Simulation summary

Compound, Space group, Theory, Result
CaAcCr₂O₈, I-4m2, r²SCAN+U shifted to the HSE06 gap, refractive index at 589 nm 0.69; direct absorption at 589 nm 10 per μm
Cu₃ZnF₈, P1, r²SCAN shifted to the HSE06 gap, refractive index at 589 nm (at 29° from b) 1.50; refractive index at 589 nm (at 47° from a) 1.60; refractive index at 589 nm (at 40° from c) 1.62